DFT results

crystal & symmetry & case & functional & remark & result \\
\hline
adsorbed OH on clean GaP(110) & - & adsorbed without dissociation, 0.80/nm² & RPBE-D3//r2SCAN+rVV10 & the same calculation in r2SCAN+rVV10 missed its lab check & adsorption energy E$_{ads}$ (negative = exothermic) -2.34 eV \\
InP (space group F-43m) doped with 6.1×10²⁰ cm⁻³ Ti occupying 3.12% of the In sublattice & - & neutral dopant superlattice, lattice fixed at the undoped r2SCAN+rVV10 value, -42m site, without SOC & LAK on r2SCAN geometries & not checked against measurements; another form is close in energy, and other methods may prefer it & E$_V$(doped) − E$_V$(undoped) with the host cores aligned -0.083 eV; spectral weight retained by the valence band edge 92 %; Ti character at the top of the valence band 2.8 %; valence band edge spin splitting (minority minus majority) 0.009 eV; CBM shift upon doping, with host-core alignment 0.057 eV; Bloch spectral weight of the CB edge 97 % \\
bare Ge(111), with adatoms and rest atoms (2×2) & - & etch step CF3I(g) → CF3 (on 1 Ge) + I (on 1 Ge) (CF3I breaking its C-I bond), A$_{cell}$ = 1.66 nm² & transition-state theory on rev-vdW-DF2//r2SCAN+rVV10 & not checked against measurements & log₁₀[r(1 Torr, 25 °C)/s⁻¹] for reaction from the gas phase (r per free site) -0.4; log₁₀[r(1 Torr, 250 °C)/s⁻¹] for reaction from the gas phase (r per free site) 0.4; log₁₀[r(1 Torr, 600 °C)/s⁻¹] for reaction from the gas phase (r per free site) 1.0; log₁₀ of the surface reaction rate constant k (s⁻¹) from the adsorbed state at 25 °C 4.2; log₁₀ of the surface reaction rate constant k (s⁻¹) from the adsorbed state at 250 °C 7.7; log₁₀ of the surface reaction rate constant k (s⁻¹) from the adsorbed state at 600 °C 9.7 \\
WN & Pm-3m & In on N's site & optB86b-vdW on r2SCAN geometries & not checked against measurements & heat of solution of indium (references: bulk In, N$_2$) 5.70 eV \\
heavily oxygen-doped GaAlAs$_2$ (P-4m2) with 6.25% arsenic-site substitution (1.4×10²¹ cm⁻³) & - & ordered alloy, periodic array of neutral dopants, at the undoped r2SCAN lattice, site symmetry mm2, no spin-orbit coupling & LAK on r2SCAN geometries & not checked against measurements; another form is close in energy, and other methods may prefer it & magnetic moment per dopant atom 1 μ_B; spin magnetic moment at the O site 0.06 μ_B; local magnetic moment on the neighbors of O 0.26 μ_B \\
4H-SiC & P63mc & Si on C's site next to interstitial F, on the hexagonal site of C, net spin 0 μB at charge +1 and 1 μB at charge 0, in a metastable form at charge +1 & HSE06 & one charge is never the lowest (negative U); such values missed their lab check & Franck–Condon relaxation energy in charge state +1 after a vertical transition from charge state 0 1.53 eV \\
SiH2(NHtBu)2 adsorbed on a free monolayer of WS2 & - & adsorbed without dissociation, 0.72/nm² & RPBE-D3//r2SCAN+rVV10 & not checked against measurements & adsorption energy E$_{ads}$ (negative = exothermic) -0.75 eV \\
cubic Sc$_2$O$_3$ & Ia$\bar{3}$ & Al$_{\mathrm{Sc}}$–V$_{\mathrm{O}}$ pair, charge 0, on the Sc site with 6 O at 2.12 Å, atom: Sc with 5 O at 2.07 to 2.15 Å, 2.1 Å from the defect & r2SCAN & the vacancy's electrons may be shared out unevenly & Sc Bader charge q (ground state) 1.56 e; change in Sc Bader charge relative to the perfect crystal -0.51 e \\
fluorinated α-Al2O3(0001), with 5.1 terminal F and 5.1 bridging F per nm² & - & etch step *AlF2 + HCl(g) → *AlF2-Cl + H (on 1 O) (HCl splitting its H-Cl bond), 1.37 nm² cell & HSE06-D3(BJ)//r2SCAN+rVV10 & - & calculated band gap of the thin slab before the reaction step, including surface states 7.61 eV; highest occupied level of the slab relative to the vacuum level before reaction -11.19 eV; slab conduction band minimum (CBM) including surface states, relative to vacuum, before reaction -3.59 eV; calculated HOMO–LUMO gap of the thin slab at the transition state, including surface states 7.33 eV; calculated thin-slab band gap including surface states with the products adsorbed 7.04 eV \\
diffusion of the Ge interstitial or interstitialcy along the Σ5 (001) twist grain boundary in diamond-cubic Si & - & q = 0 e & HSE06 & not checked against measurements & segregation energy relative to the same defect in bulk Si (negative = favorable) -1.74 eV \\
sublimation 1/2 Ga2(CH2SiMe3)4(OSiMe3)2(s) → GaC11H31OSi3(g) (CH2SiMe3 has SMILES C[Si](C)(C)[CH2-]) & - & hypothetical molecular crystal, P$\bar{1}$, primitive cell containing 2 f.u., structure prototype: the In analog & PBE0-D4//rev-vdW-DF2 & the same calculation in rev-vdW-DF2 missed its lab check on differences between like compounds & vibrationless sublimation energy Δ$_{sub}$E at 0 K 157.8 kJ mol⁻¹; molar enthalpy of sublimation at T = 298 K, taken as the electronic sublimation energy minus 2RT 152.8 kJ mol⁻¹ \\
rhombohedral LaAlO$_3$ & - & Mg$_{\mathrm{Al}}$–V$_{\mathrm{O}}$ pair, global-minimum configuration found for each charge state & DD-r2SCAN & rough, as the host's stress is far from linear; not checked against measurements & relaxation volume in charge state 0 4.5 Å^3 \\
amorphous In-Ga-Zn oxide (In:Ga:Zn = 5:1:3) & - & O atom (bonded to 3 In and 1 Ga at 1.86 to 2.39 Å), defect-free, quenched sample 6 & r2SCAN with semicore states & such values missed their lab check; a learned potential made the glass & C_Q(¹⁷O) 4.51 MHz \\
tetragonal Hf$_{0.5}$Zr$_{0.5}$O$_2$:Al,P (P42/nmc, 3.12% Al and 3.12% P relative to all cations) & - & cell and ions relaxed to zero stress, single Hf$_{15}$Zr$_{15}$AlPO$_{64}$ SQS cell & LDA & the same calculation in r2SCAN+rVV10 missed its lab check; the cell is held, and may deform if free & orientationally averaged static dielectric constant, clamped cell 44.6; smallest principal component of the clamped static dielectric tensor 24.2; intermediate principal low-frequency dielectric constant at constant strain, ionic plus electronic 46.0; largest principal static ε$_r$ at constant strain 63.5 \\
monoclinic ZrO$_2$ & P2$_1$/c & C$_{\mathrm{O}}$–Y$_{\mathrm{Zr}}$ pair, charge +2, spin 1/2, on the O site with 3 Zr at a mean 2.09 Å, about C1 symmetry, nucleus: Zr with 6 O at 2.04 to 2.32 Å and 1 C at 2.54 Å, 2.54 Å from the atom with the most spin & r2SCAN on HSE06 geometries & the sign means little, as η is near 1 & e²qQ/h (⁹¹Zr) 40.3 MHz \\
layered hexagonal (held flat) GaN with Ca on 8.33% of the cation sites and Hf on 8.33% of the cation sites & - & clamped to the wurtzite phase's (0001) plane at 0% biaxial strain, one quasi-random Ga40Ca4Hf4N48 cell & r2SCAN+rVV10 & not checked against measurements & lattice constant a 3.262 angstrom; unit-cell edge c 4.998 angstrom \\
beta-Ga$_2$O$_3$ & - & Mg$_{\mathrm{Ga}}$–Zn$_{\mathrm{Ga}}$ pair, charge 0, spin 1, on the Ga site with 4 O at a mean 1.84 Å and the Ga site with 6 O at a mean 2.00 Å, about C1 symmetry & PBEsol on HSE06 geometries & the ground state is unsure & integrated spin density summed over all Ga sites -0.03 electrons; integrated spin density summed over all Mg sites 0.00 electrons; integrated spin density summed over all O sites 2.00 electrons; integrated spin density summed over all Zn sites 0.03 electrons \\
reaction MoO2Cl2* + Si* → MoO2Cl* + SiCl* on Si-terminated Mo3Si(110) precovered with 11.8 O per nm² & - & slab cell with a surface area of 1.35 nm² & RPBE//rev-vdW-DF2 & the layer has a lower arrangement that the search missed; the barrier may be too high, as the path starts above the reactants' lowest state; the surface itself rearranges; the layer rearranges into a higher form than its reference, and a lower one may exist & coverage-induced shift of the transition-state energy from its clean-surface value, both relative to the gas phase 5.82 eV \\
amorphous InGaZnO$_4$ surface with 6.9 OH groups per nm² & - & band of the bend of NH bonded to C and Si (mixed with the antisymmetric deformation of CH3 bonded to C; the higher in wavenumber of 2 such; one mode per cell) at the reacting site before the step O-SiH2(NHtBu)* + H2O → O-SiH2(OH)* + tBuNH2 (earlier: SiH2(NHtBu)2 binds at O-H and loses NHtBu as tBuNH2), 1.2 nm² per periodic cell & PBEsol & not checked against measurements; one small patch, and a learned potential made the glass; rough, from few k-points & in-plane IR intensity per cell (x + y) 6.7 km/mol \\
defect complex of Sn_Ga and F near the interface of amorphous HfO$_2$ on amorphous InGaZnO$_4$ & - & 1.1 Å into the a-InGaZnO$_4$ from interface 1 & HSE06 & one site in one model; this method missed its lab check & Fermi contact coupling of 17O at the atom carrying the most spin, charge state +1 -55.5 MHz \\
W at the Σ3 (111)[1-10] symmetric tilt grain boundary (coherent twin) in fcc Ir & - & 1.3 solute atoms per nm² & RPBE & the same calculation in r2SCAN missed its lab check & min. E$_{seg}$, E(most stable segregation site) − E(most stable site in bulk Ir) -0.07 eV \\
an As vacancy with added F near the interface of Al2O3 on Ga-terminated GaAs(001) & - & 1.7 Å into the GaAs from interface 1, the upper cation-terminated (001) face of GaAs against Al2O3 & HSE06 & one site in one model; the defect moves or rebonds away from this site; includes a wider rearrangement of the stack; a lower state of another sort isn't counted; its depth differs with its charge; not checked against measurements & binding energy (bound if positive) versus interstitial F at a depth of 8.4 Å in GaAs, Fermi energy at mid-gap of GaAs 2.24 eV \\
NbSi$_2$ (niobium silicide) & P6$_2$22 & free-standing (0001) slab, 1.76 nm thick,, 8-atomic-layer-thick film & r2SCAN & - & g(E$_F$), electronic density of states per atom at the Fermi level 0.578 states/(eV atom) \\
excess fluorine atom in a-W$_2$C & - & in one cell, at the highest saddle of the easiest endless path, with nearby atoms W 2.13, W 2.18, W 2.24, C 2.26, C 2.40, W 2.48, W 2.65, W 2.72 Å away, without zero-point energy & r2SCAN & not checked against measurements; a most stable site has a host atom moved to another place, and a lower one may have been missed; for H in metallic glasses such barriers are mostly above the measured ones; a learned potential made the glass & diffusivity activation energy (E$_a$) 2.42 eV \\